{"formula": "CsAc(SeO4)2", "sg": "P-3", "xc": "r2SCAN", "computed energy gap [eV]": 4.78}
{"formula": "V3SeI7", "sg": "P1", "xc": "r²SCAN+U+rVV10", "magnetic moment on the selenium atom [Bohr magnetons]": -0.11}
{"formula": "Hf2Zr8MnSb5", "sg": "I422", "xc": "r2SCAN", "maximum local spin magnetic moment μ_spin within a sphere [Bohr magnetons]": 3.63}
{"formula": "NH4PbCl3", "sg": "R3", "xc": "r²SCAN shifted to the HSE06 gap with spin–orbit coupling", "n∞": 1.88, "ion-clamped dielectric constant": 3.54, "optical constant n at 589 nm": 1.99, "birefringence in the long-wavelength limit": 0.061, "birefringence (λ = 589 nm)": 0.086, "absorption threshold for vertical transitions at α = 1 μm⁻¹ [eV]": 2.62}
{"formula": "LiZrNiAl", "sg": "F-43m", "xc": "r2SCAN", "electron effective mass mn* (density of states) [m_0]": 4.5, "effective density of states at the conduction band edge at 300 K [per cm³]": 2.4e+20, "energy separation between the two lowest conduction bands [eV]": 1.21, "hole eff. mass [m_0]": 1.5, "DOS effective mass m*_DOS (holes) [m_0]": 6.0, "effective valence band density of states (300 K) [per cm³]": 3.7e+20}
{"formula": "Y3In", "sg": "P63/mmc", "xc": "r2SCAN", "remark": "metallic, and in good metals electrons carry most of the heat", "B/G ratio": 1.68, "longitudinal sound velocity vL [km s⁻¹]": 4.09, "vt [km s⁻¹]": 2.35, "average sound velocity [km s⁻¹]": 2.61, "Debye temperature [K]": 253, "minimum lattice contribution to the thermal conductivity [W m-1 K-1]": 0.52}
{"formula": "CeMg2P2", "sg": "P-3m1", "xc": "r2SCAN", "ε2^inter(0.5 eV)": 28, "ε2^inter(0.75 eV)": 16, "ε2^inter(1 eV)": 7.0, "ε2^inter(1.25 eV)": 5.2, "ε2^inter(1.5 eV)": 5.2, "ε2^inter(2 eV)": 2.2}
{"formula": "Pt5Cu2Au", "sg": "Pbam", "xc": "r2SCAN", "small-sphere absorption in water over the 400–700 nm range [μm²/μm³]": 15, "small-sphere absorption in water over the 700–1350 nm range [μm²/μm³]": 2.7}
{"formula": "HfZrPdZn", "sg": "P4mm", "xc": "r2SCAN", "abs(CQ) for Zr [MHz]": 8.86, "frequency of the uppermost Zr NQR line [MHz]": 2.63, "palladium electric field gradient (Vzz) [×10²¹ V/m²]": -8.44, "electric field gradient asymmetry η at the palladium nucleus": 0.06, "abs(CQ) for Pd [MHz]": 135, "frequency of the uppermost Pd NQR line [MHz]": 40.4}
{"formula": "C15H11ClO", "sg": "P-1", "xc": "r²SCAN+rVV10 shifted to the HSE06 gap", "n∞": 1.91, "ion-clamped dielectric constant": 3.64, "optical constant n at 589 nm": 2.02, "birefringence in the long-wavelength limit": 0.614, "birefringence (λ = 589 nm)": 0.799, "constringence": 8.8}
{"formula": "W2Fe3P", "sg": "P63/mmc", "xc": "r2SCAN", "remark": "metallic, and in good metals electrons carry most of the heat", "B/G ratio": 2.00, "longitudinal sound velocity vL [km s⁻¹]": 5.62, "vt [km s⁻¹]": 3.08, "average sound velocity [km s⁻¹]": 3.43, "Debye temperature [K]": 441, "minimum lattice contribution to the thermal conductivity [W m-1 K-1]": 1.2}
{"formula": "SrMnInBr5", "sg": "C2/c", "xc": "r²SCAN+U+rVV10", "net magnetic moment μ [μ_B/atom]": 0.00}
{"formula": "Ba2RhGa7", "sg": "P-4m2", "xc": "r2SCAN", "CIELAB lightness": 82, "colour parameter a*": -1, "colour coordinate b*": 7, "chroma C*": 7}
{"formula": "Na2AgInI6", "sg": "R3", "xc": "r²SCAN+rVV10", "4d-projected electron count per Ag site in the occupied bands": 9.9, "silver 4d band centre (filled states only, valence band top at zero) [eV]": -2.50, "5s-projected electron count per In site in the occupied bands": 1.1, "indium 5s band centre (filled states only, valence band top at zero) [eV]": -5.41, "5p-projected electron count per In site in the occupied bands": 1.7, "5p-projected electron count per I site in the occupied bands": 5.4}
{"formula": "MnSb2Te4", "sg": "C2/m", "xc": "r²SCAN+rVV10", "shear modulus [GPa]": 13.5, "Young modulus [GPa]": 35.0, "Poisson coefficient": 0.29, "density [g cm⁻³]": 6.15, "modulus of hydrostatic compression [GPa]": 26.7, "universal anisotropy": 3.1}
{"formula": "Li6BeO4", "sg": "P63mc", "xc": "r2SCAN", "beryllium electric field gradient (Vzz) [×10²¹ V/m²]": -0.046, "electric field gradient asymmetry η at the beryllium nucleus": 0.00, "abs(CQ) for Be [MHz]": 0.059, "frequency of the uppermost Be NQR line [MHz]": 0.029}
{"formula": "Na2Mg3H8", "sg": "C2/m", "xc": "HSE06", "computed energy gap [eV]": 4.80}
{"formula": "YRu2Ga2B", "sg": "P4/mmm", "case": "99Ru Mössbauer spectrum", "xc": "r2SCAN", "isomer shift at Ru nuclei with respect to a metallic Ru absorber [mm/s]": -0.34, "nuclear quadrupole coupling constant of ruthenium [mm/s]": -0.53, "ruthenium electric field gradient (Vzz) [×10²¹ V/m²]": -6.81, "electric field gradient asymmetry η at the ruthenium nucleus": 0.42}
{"formula": "CaV2O2F8", "sg": "C2/m", "xc": "r²SCAN+rVV10", "effective mass of electrons [m_0]": 15.00}
{"formula": "Mg2PdZn", "sg": "Cmcm", "xc": "r2SCAN", "remark": "metallic, and in good metals electrons carry most of the heat", "B/G ratio": 2.25, "longitudinal sound velocity vL [km s⁻¹]": 4.75, "vt [km s⁻¹]": 2.51, "average sound velocity [km s⁻¹]": 2.80, "Debye temperature [K]": 324, "minimum lattice contribution to the thermal conductivity [W m-1 K-1]": 0.82}
{"formula": "HfZrPt4Zn2", "sg": "P4/mmm", "xc": "r2SCAN", "small-sphere absorption in water over the 400–700 nm range [μm²/μm³]": 11, "small-sphere absorption in water over the 700–1350 nm range [μm²/μm³]": 4.0}
{"formula": "Sn2Se2S", "sg": "Cmc21", "xc": "r²SCAN+rVV10", "shortest Sn–S bond length [Å]": 2.70, "shortest Sn–Se bond length [Å]": 2.76}
{"formula": "CuNbSe2", "sg": "P63mc", "xc": "HSE06", "computed minimum direct energy gap [eV]": 1.45, "computed band gap with SOC [eV]": 0.26, "computed smallest direct gap including spin–orbit coupling (SOC) [eV]": 1.42}
{"formula": "Fr2CuCr4O14·2H2O", "sg": "P-1", "xc": "r²SCAN+U", "electron effective mass at 5° from the c axis [m_0]": 25}